DFT results

Crystal & Symmetry & System & Theory & Remark & Result & experiment \\
\hline
orthorhombic Sn$_{3}$PdRh$_{2}$La$_{2}$ & Amm2 & +1% biaxial strain in the (001) plane & DFT (r2SCAN) & - & unit-cell parameter a 4.581 Å; lattice parameter b 4.401 Å; c 18.89 Å; density 8.251 g cm⁻³; mean nearest-neighbour distance 2.818 Å; minimum first-shell distance around La 3.400 Å & - \\
trigonal Ti$_{4}$Mg$_{2}$CN & P-3m1 & -3% uniaxial strain along [0001] & DFT (r2SCAN) & - & unit-cell parameter a 3.086 Å; c 14.25 Å; density 3.759 g cm⁻³; mean nearest-neighbour distance 2.327 Å; minimum first-shell distance around N 2.083 Å; maximum first-shell N–neighbour separation r$_{max}$ 2.083 Å & - \\
trirutile VTa$_{2}$O$_{6}$ & - & - & DFT (r2SCAN) & not the ground state & unit-cell parameter a 4.779 Å; c 9.125 Å; density 8.108 g cm⁻³; mean nearest-neighbour distance 1.999 Å; minimum first-shell distance around Ta 1.980 Å; maximum first-shell Ta–neighbour separation r$_{max}$ 2.006 Å & a = 4.758, c = 9.159 Å (trirutile) \\
rhombohedral LaBa$_{2}$SbO$_{6}$ & R-3 & -1.5% biaxial strain in the (0001) plane & DFT (PBEsol) & - & unit-cell parameter a 6.023 Å; c 14.99 Å; density 6.680 g cm⁻³; mean nearest-neighbour distance 2.173 Å; minimum first-shell distance around O 1.999 Å; maximum first-shell O–neighbour separation r$_{max}$ 1.999 Å & - \\
orthorhombic Sc$_{3}$AsSeS & Imm2 & - & DFT (r2SCAN) & - & unit-cell parameter a 3.806 Å; lattice parameter b 5.381 Å; c 11.45 Å; density 4.545 g cm⁻³; mean nearest-neighbour distance 2.645 Å; minimum first-shell distance around Sc 2.611 Å & - \\
MgZn3Se2Te2 & P3m1 & - & DFT (r2SCAN) & - & unit-cell parameter a 4.206 Å; c 13.97 Å; density 4.914 g cm⁻³; mean nearest-neighbour distance 2.541 Å & - \\
tetragonal Ni$_{4}$Nb$_{3}$ & I4/mmm & - & DFT (r2SCAN) & - & unit-cell parameter a 3.155 Å; c 19.37 Å; density 8.846 g cm⁻³; mean nearest-neighbour distance 2.582 Å; minimum first-shell distance around Nb 2.579 Å; maximum first-shell Nb–neighbour separation r$_{max}$ 3.155 Å & - \\
Nb4W5Mo & P4/mmm & - & DFT (r2SCAN) & - & unit-cell parameter a 3.213 Å; c 16.11 Å; density 13.85 g cm⁻³; mean nearest-neighbour distance 2.776 Å; minimum first-shell distance around W 2.752 Å; maximum first-shell W–neighbour separation r$_{max}$ 3.248 Å & - \\